Task: estimate the r2SCAN with a full core hole result for an O atom (neighbours Ga at 1.88 Å (which has 4 O), Zn at 2.09 Å (4 O), In at 2.21 Å (5 O), Ga at 2.23 Å (5 O); 2.1 Å from the defect) at an O vacancy (charge +2; the missing O was bonded to 1 In and 2 Ga; nearest metals In at 2.0 Å, Ga at 2.3 Å, Ga at 2.5 Å, Ga at 3.5 Å and Ga at 3.7 Å) in amorphous 2:3:1 indium-gallium-zinc oxide (convolved with a 1 eV broadening function, energies calibrated on the observed peak of ZnO) (remark: not checked against measurements; a learned potential made the glass; includes a lasting rearrangement of the glass).
Answer: peak absorption cross section at the oxygen K edge (1st peak out of 2) 1.78 Mb and oxygen K-edge photoabsorption cross section at peak 2 of 2 0.51 Mb

Q: What does HSE06 on r2SCAN geometries give for In on Si's site at the Frank partial of vacancy type in Si (Fd-3m) (Burgers vector 1/3⟨111⟩, line along ⟨110⟩, fault plane (111), core structure: 5/7 ring, with every atom fourfold, one defect per 15.4 Å of line) (remark: the same calculation in r2SCAN missed its lab check)?
A: The defect–dislocation interaction energy at EF = Eg/2 above the VBM, attraction counted as positive, charge +1 at the core and -1 in bulk is 1.16 eV, the defect–dislocation binding energy for q = 0, positive for attraction is 1.53 eV and the defect–dislocation binding energy for q = -1, positive for attraction is 1.04 eV.

Task: estimate the r2SCAN+rVV10 result for an F atom (bonded to N; one of 2 alike) of intact adsorbed NF3 on bare m-HfO2(001) surface (coverage 0.95 × 10¹⁴ cm⁻²) (remark: the surface is metastable, as it has a lower form; at best metastable, as a reacted form is lower).
Answer: r(F-N) 1.35 Å and vertical offset Δz from the highest non-H atom of the pre-adsorption surface 2.6 Å

Task: estimate the RPBE//rev-vdW-DF2 result for C2H5 on CH2CHCH2-precovered Ru(0001) (2.9 CH2CHCH2/nm²) (simulation cell of 1.02 nm² in the surface plane) (remark: the same calculation in rev-vdW-DF2 missed its lab check on clean surfaces).
Answer: E_form using CH4 gas and H2 gas as references 2.16 eV and adsorption energy difference from the bare surface (positive if weaker) 0.53 eV

Q: What does B3LYP-D4/C-PCM give for the fifth transition state in the aqueous cleavage of the Si-N bond of Si(NHSiH3)(NH2)2-NH2 (a cluster model of silicon nitride) by HF with HCl (3 further explicit waters, etchant at 1 mol/L, its parts already together, associative path; at this point: Si-N breaks)?
A: The Si–N_LG distance (LG: leaving group) is 3.077 Å and the imaginary frequency magnitude is 105 cm-1.

Task: estimate the r²SCAN result for a self-supporting film (orientation (110), thickness 1.09 nm) of cubic tantalum nitride (TaN) (No. 225) (thickness of 7 atomic planes) (remark: magnetic here, unlike the bulk, perhaps spuriously).
Answer: max. site magnetic moment 0.32 μ_B, lowest site magnetic moment (largest moment taken as positive) -0.01 μ_B and net magnetic moment per 14-atom cell (sum of atomic moments) 0.73 μ_B

Q: What does HSE give for the Hg_Si defect in alpha-quartz silica (No. 154) (charge +1, spin 3/2, about C1 symmetry, nucleus: O with 1 Si at 1.69 Å and 1 Hg at 1.98 Å, 2.99 Å from the atom with the most spin) (remark: a lower, rearranged state exists; the ground state is unsure)?
A: The ¹⁷O A_iso is -15.7 MHz, the electron–nuclear dipolar coupling constant T for ¹⁷O (A∥ = A_iso + 2T) is -37.7 MHz, the CQ(¹⁷O) is -10.3 MHz, the EFG asymmetry parameter η is 0.78, the Voronoi spin population of the atom is 0.729 electrons and the site-projected net spin of s character (PAW sphere) is 0.011 electrons.

Task: estimate the r2SCAN+rVV10 result for an N atom (bonded to C and Ta, and to Ir of the surface) of intact adsorbed Ta(NtBu)(NEt2)3 on bare Ir(111) (coverage 0.63 per nm²).
Answer: r(N-C) 1.50 Å, r(N-Ta) 1.92 Å, interatomic distance of the N-Ir bond (adsorbate to substrate) 2.17 Å and vertical offset Δz from the highest non-H atom of the pre-adsorption surface 2.4 Å